DFT results

Compound, System, Theory, Zero-point vibrational energy (ZPVE) [eV]
gaseous ZnCl2(py), name: dichloro(pyridine)zinc, ωB97X-D3(BJ), 2.569